Simulation summary

gaseous RhCp(C2Me2), name: (2-butyne)(cyclopentadienyl)rhodium by G0W0@ωB97X-D3(BJ)//ωB97X-D3(BJ) (remark: not checked against measurements) → E_B of occupied level 7 (numbered from the HOMO, degenerate levels grouped) 10.7 eV, E_B of occupied level 8 (numbered from the HOMO, degenerate levels grouped) 10.8 eV, E_B of occupied level 9 (numbered from the HOMO, degenerate levels grouped) 13.2 eV, E_B of occupied level 10 (numbered from the HOMO, degenerate levels grouped) 13.2 eV, E_B of occupied level 11 (numbered from the HOMO, degenerate levels grouped) 13.8 eV, E_B of occupied level 12 (numbered from the HOMO, degenerate levels grouped) 14.1 eV
amorphous In2O3, O atom (bonded to 3 In; 3.37 Å from the defect) at an O vacancy (charge 0; the missing O was bonded to 4 In; nearest metals In at 2.0 Å, In at 2.1 Å, In at 2.3 Å, In at 2.8 Å and In at 3.4 Å) by r2SCAN (remark: not checked against measurements; a learned potential made the glass; the structure isn't a minimum in HSE06; it may ionize in a larger cell; with the core hole its sign may differ) → initial-state O 1s core-level binding energy shift relative to the O average in the defect-free film 0.01 eV, defect-induced initial-state shift in the O 1s binding energy of the same atom 0.13 eV
substitutional Cu on Ta sites at the (11-22) twin boundary of WC-type TaN, solute concentration at the boundary of 1 atom/0.84 nm² by RPBE (remark: not checked against measurements) → free-surface minus interface segregation energy per solute atom (Rice-Wang, negative = embrittling), with the solute at its as-cleaved surface site 0.22 eV
RuAl(110)/SiO2(0001) coincidence interface (α-quartz, O-terminated), Ta on Al site, substituting at the most open Al lattice site, areal density one solute per 1.26 nm², 10:6 cell matching, rotation angle 0°, SiO2 in-plane strains of 1.1% and -1% by r2SCAN (remark: not checked against measurements; an idealized interface, with no sites tried inside the SiO2; the partner has distorted; may not be fully relaxed; the host has moments that may be an artifact; the interface was relaxed in a higher electronic state) → E_seg vs. substitutional solute in bulk RuAl (E_seg < 0: segregation favored) 0.56 eV
amorphous In-Ga-Zn-O (In:Ga:Zn = 10:1:1), O atom (bonded to 4 In; 2.80 Å from the defect) at an O vacancy holding two H (charge 0; as two H on metals; the missing O was bonded to 2 In and 1 Ga; nearest metals In at 1.8 Å, In at 2.1 Å, Ga at 2.9 Å, In at 3.2 Å and In at 3.5 Å) by r2SCAN (remark: such values missed their lab check; a learned potential made the glass) → ¹⁷O quadrupolar coupling constant C_Q 3.31 MHz, EFG asymmetry parameter η 0.35
outward migration of hydrogen at the Rh(211) stepped surface, 15.5 hydrogen adatoms per square nanometer (11 per cell), all left on the surface but the most weakly bound, which reaches its best buried site no deeper than 2.15 Å from its best site 2.15 to 4.3 Å down by RPBE on rescaled rev-vdW-DF2 geometries (remark: not checked against measurements) → overall energy barrier without zero-point correction 0.34 eV
hydrogenated amorphous silicon (a-Si:H) containing 10% hydrogen (H12Si108 supercell), reaction Si-H + HCl → Si-Cl + H2 of one molecule with one Si-H bond, reacting bond 1.49 Å long, chosen for a low transition-state energy, attacked atom Si bonded to H (1.49 Å) and three Si (2.34, 2.36, 2.37 Å), leaving atom H bonded to 1 Si by r2SCAN+rVV10 (remark: this method missed its lab check on reaction energies; a learned potential made the glass; some cells of the glass have a lower form) → change in Gibbs free energy for reaction plus byproduct release to the gas at 1 bar per gaseous species and 25 °C 0.11 eV, change in Gibbs free energy for reaction plus byproduct release to the gas at 1 bar per gaseous species and 400 °C 0.21 eV, change in Gibbs free energy for reaction plus byproduct release to the gas at 1 bar per gaseous species and 900 °C 0.33 eV
3R-MoS2 (R3m), iridium-on-molybdenum substitution by DD-RSH-CAM (remark: spin-orbit coupling matters here, and is left out; less sure for a partly filled d or f shell; a charge may not be stable) → (-1/-2) CTL above the VBM 1.23 eV, (-1/-2) CTL below the CBM 0.09 eV
gaseous FeBr2(CO), name: dibromo(carbonyl)iron by binary-encounter-Bethe (BEB) theory on Hartree-Fock orbitals with an ωB97M-V threshold (remark: not checked against measurements; its ionization threshold is unsure) → σ_ion (total, electron impact, 10 eV) 0.00650 Å², σ_ion (total, electron impact, 12 eV) 0.531 Å²
the reaction SiH3CH3* → CH3* + SiH3* on Si-terminated Mo3Si(110) precovered with 5.9 I per nm², 1.35 nm² cell by r2SCAN+rVV10//rev-vdW-DF2 (remark: the same calculation in rev-vdW-DF2 missed its lab check on clean surfaces' barriers; an adsorbed state may be short-lived; the layer rearranges into a higher form than its reference, and a lower one may exist) → E_a of the reverse step, with the products adsorbed apart as the reference 0.27 eV
Ge_2O≡Ge• dangling bond with added NH2, near the Al2O3/Ge(001) interface, 0.8 Å inside the Ge from interface 1, where its top (001) surface meets Al2O3 by HSE06 (remark: one site in one model; the site was built around H, so may be tight; a lower structure may be missing; the passivant also bonds to other atoms; not checked against measurements) → passivation reaction energy (negative = exothermic) with N2 and H2 molecules as reservoirs, E_F at mid-gap of Ge -1.75 eV, energy change on passivation by NH3, giving off 1/2 H2, with the Fermi level at the centre of the germanium band gap (negative if energy is released) -0.63 eV
unsupported w-ZnO(0001) film (P6_3mc, 7 cation layers), 2×2 cell, with 2 × (OH⁻ added on the positive face and H⁺ added on the negative face), doped with 2 N for O and 1 O vacancy per 36 Å² cell, dopants in the outermost cation layer at the polarization's negative face by r2SCAN+rVV10 (remark: not checked against measurements) → nitrogen incorporation energy with uptake of NH3 and release of H2O 1.834 eV per N
AlN, carbon-on-aluminum substitution, spin-polarized, total moment 1 μB at charge state -2 and 0 μB at charge state -3, not the lowest-energy structure but a metastable one at charge state -3 by HSE06 (remark: it has rearranged away from the named sites; one charge is never the lowest (negative U); one vibration describes it poorly; such values missed their lab check) → Huang–Rhys factor for lattice relaxation after the charge-state change -3 → -2, evaluated in charge state -2 18, effective phonon energy at charge -2, -2/-3 configuration coordinate 71 meV, Huang–Rhys factor for lattice relaxation after the charge-state change -2 → -3, evaluated in charge state -3 35, effective phonon energy at charge -3, -2/-3 configuration coordinate 49 meV, emission bandwidth at 0 K for hole capture by a center of charge -3 0.43 eV
O diffusion along the symmetric tilt grain boundary of hcp Ti with boundary plane (10-12) and tilt axis [1-210] by r2SCAN (remark: this method missed its lab check; the host has moments that may be an artifact) → relative energy of substitutional O, referenced to the most stable O state there 2.07 eV
cubic HfC (Fm-3m), Ag dissolved, chemical-potential range limited by precipitation of the pure elements or by vacancies forming spontaneously, without other compounds as competing phases by RPBE on r2SCAN geometries (remark: not checked against measurements) → equilibrium activation energy for diffusion by the interstitial mechanism, relative to its most stable site (Hf-rich limit) 6.75 eV, equilibrium activation energy for diffusion by the interstitial mechanism, relative to its most stable site (C-rich limit) 5.63 eV
amorphous In-Ga-Zn oxide (In:Ga:Zn = 2:1:3), In atom (with a share of the trapped electrons; neighbours O at 2.07, 2.11, 2.21 and 2.64 Å; nearest metal In at 2.74 Å; 3.52 Å from the defect) at interstitial H (charge -1; as a hydroxyl; nearest metals Zn at 2.4 Å, Zn at 2.5 Å, Ga at 2.5 Å, In at 2.8 Å and Ga at 3.0 Å) by r2SCAN (remark: a learned potential made the glass; metals trap two of the electrons, and in HSE06 such forms are almost never as stable as charge +1; includes a lasting rearrangement of the glass) → defect-induced increase in the s-electron population of the atom's sphere 0.13
the reaction Ti(CH3CH(CH3)O)4* + H* → Ti(CH3CH(CH3)O)3* + CH3CH(CH3)OH* on Si/Ti-terminated Ti5Si3(0001) by optB88-vdW//rev-vdW-DF2 (remark: the same calculation in rev-vdW-DF2 missed its lab check; the program warned about an electronic state; the saddle is only one stage's, and another may be higher; a much lower path may exist; DFT didn't follow the whole path) → E_a relative to separately adsorbed reactants 2.79 eV
alpha-Al2O3 (R-3c), Ca on Al's site next to Si on Al's site, charge 0, atom: Ca with 6 O at 2.07 to 2.33 Å, part of the defect by r2SCAN ΔSCF (remark: such values missed their lab check, which had only other elements) → Ca 2p core-level binding energy shift relative to substitutional Ca on the Al site in charge state -1 0.55 eV, initial-state component of the Ca 2p XPS chemical shift, referenced to calcium substituting for aluminum in the -1 charge state 0.57 eV, final-state relaxation contribution to the Ca 2p BE shift (reference: Ca on the Al sublattice at charge -1) -0.02 eV
reaction Si(NH2)3-SiH3 + HF2⁻ in water that cleaves the Si-Si bond (cluster model of Si-rich nitride), plus 3 explicit H2O, etchant conc. 1 M, proceeding associatively by r2SCAN-D4/SMD//B3LYP-D4 (remark: this method missed its lab check; probably overstates the barrier, as another protonated group would leave first; a lower path may exist) → Δ‡G at 25 °C (greatest increase from the reactants or any preceding local minimum) 64.4 kJ mol⁻¹, log₁₀(k_TST/s⁻¹) per bond (25 °C, [etchant] = 1 M) 1.5
Zn(acac)* → Zn* + acac* on the Pt(111) surface, acac: acetylacetonate by RPBE//rev-vdW-DF2 (remark: this method puts whole depositions too far uphill) → ΔE_rxn (species adsorbed separately) 1.06 eV
thermal ALD of ScSi on Sc/Si-terminated ScSi(010) (axes c < a < b) from ScCp3, then SiH4, doses: 10 Pa for 2 s then 100 Pa for 10 s, with 5 s purges by a mean-field microkinetic model on optB88-vdW//rev-vdW-DF2 (worse than guessing on published processes) (remark: this model missed its lab check; the model has no silicide that is richer in Si; the precursor already loosens a ligand as it lands; the model has no sink for the precursor's carbon, so any that stays limits growth; no growth of ScSi, with solid SiC favoured; that may be false, as this functional puts deposition too far uphill) → net Sc atom uptake per ALD cycle at 200 °C 0.00 atoms/nm², net Sc atom uptake per ALD cycle at 300 °C 0.00 atoms/nm², net Sc atom uptake per ALD cycle at 400 °C 0.00 atoms/nm²
rhombohedral Pb2ZrTiO6 (R3m), scandium-on-lead substitution, site 3a, first coordination shell 9 × O, average site–O distance 2.77 Å by r2SCAN → d_NN(Sc–O) at q = +1 2.03 Å, displacement of Sc from the lattice site in charge state +1 0.82 Å
Ru(CH2CHCH2)2(cod) adsorbed on Ru(0001) precovered with 7.5 O per nm², 1.59 nm² cell, cod: 1,5-cyclooctadiene by RPBE//rev-vdW-DF2 (remark: the same calculation in rev-vdW-DF2 missed its lab check on clean surfaces) → adsorption energy (negative values indicate binding) 0.31 eV
a-InGaO (In:Ga = 1:5), Ga atom (with a share of the trapped electrons; neighbours O at 1.84, 1.88 and 1.91 Å; nearest metal In at 2.62 Å; 2.62 Å from the defect) at an O vacancy holding one H (charge -1; as H on metal; the missing O was bonded to 3 Ga; nearest metals Ga at 1.8 Å, Ga at 1.8 Å, Ga at 2.6 Å, Ga at 3.4 Å and Ga at 3.5 Å) by HSE06 on r2SCAN geometries (remark: such values missed their lab check; a learned potential made the glass; metals trap two of the electrons, and in HSE06 such forms are almost never as stable as charge +1; includes a lasting rearrangement of the glass; the sign means little, as η is near 1) → C_Q(⁷¹Ga) 15.4 MHz, EFG asymmetry parameter η 0.94
NbBr5(a) → NbBr4(a) + Br(a) on Si-terminated NbSi2(10-12) predosed to a coverage of 7.8 Cl atoms/nm², 1.53 nm² surface supercell by rev-vdW-DF2 (remark: this method missed its lab check on clean surfaces' barriers; the layer has a lower arrangement that the search missed; the surface itself rearranges; the layer rearranges into a higher form than its reference, and a lower one may exist; it binds differently on the clean surface) → TS energy shift, covered minus clean surface, gas-referenced 2.87 eV
Al at the Ru(0001)/Ti(0001) coincidence interface, 1 solute per 1.01 nm², 16:13 surface unit cell match, twist angle 13.9°, Ti strain 2.2% and 2.2% by PBEsol (remark: not checked against measurements; an idealized interface, with no sites tried inside the Ti) → segregation energy at the most stable site, relative to a substitutional site in bulk Ru (negative = favorable segregation) -0.35 eV
hydroxyl-covered hexagonal La2O3(0001) bearing 10.0 OH groups per square nanometer, surface O atom (bonded to H and 2 La, and to C of the adsorbate; 0.3 Å above the adsorbate-free surface's top heavy atom) beside intact adsorbed acetic acid, θ = 0.83 nm⁻² by r2SCAN ΔSCF on r2SCAN+rVV10 geometries (remark: its lab check passed, but had no case like this; one of several forms of this termination; the surface is metastable, as it has a lower form; at best metastable, as a reacted form is lower; a bond of the surface opens; a little less sure, as it converged slowly) → O 1s core-level binding energy (CLBE, from the surface's pre-adsorption vacuum level, aligned to one measured peak) 536.10 eV
gaseous RuCp(CO)2, name: dicarbonyl(cyclopentadienyl)ruthenium by binary-encounter-Bethe (BEB) theory on G0W0 levels//ωB97X-D3(BJ) (remark: not checked against measurements) → σ_ion (total, electron impact, 8 eV) 0.0886 Å², σ_ion (total, electron impact, 10 eV) 0.829 Å², σ_ion (total, electron impact, 12 eV) 2.18 Å², σ_ion (total, electron impact, 15 eV) 4.35 Å², σ_ion (total, electron impact, 20 eV) 9.18 Å², σ_ion (total, electron impact, 30 eV) 16.4 Å²
alpha-quartz SiO2 (P3_221), complex of a germanium-on-silicon substitution and a vacant oxygen site, spin-polarized, total moment 1 μB at charge state +1 and 0 μB at charge state 0, not the lowest-energy structure but a metastable one at charge state +1 by r2SCAN (remark: one charge is never the lowest (negative U)) → configuration coordinate displacement ΔQ for the +1/0 transition 3.64 amu^½ Å, maximum atomic displacement between charge states +1 and 0 0.41 Å
antimonselite (Sb2Se3), lithium interstitial defect by r2SCAN+rVV10 with HSE06 band edges (remark: a lower state may be missing; the carriers may be the host's own; a further charge may be stable) → only thermodynamically stable charge state 1 e
a-InZnO (In:Zn = 2:1), Zn atom (bonded to 4 O at 2.01 to 2.08 Å), defect-free quenched configuration #5 by r2SCAN (remark: such values missed their lab check; a learned potential made the glass) → ⁶⁷Zn NMR quadrupolar coupling parameter C_Q 19.4 MHz, EFG asymmetry parameter η 0.40
TiC (Fm-3m), Nb migration by the interstitial mechanism by r2SCAN → Q_B(Nb, TS) from Bader charge analysis 1.18 e, μ(Nb) at the transition state 0 Bohr magnetons, relaxation volume at the saddle point 28.5 Å3, closest Nb-C contact in the saddle-point configuration 1.94 Å, closest Nb-Ti contact in the saddle-point configuration 2.18 Å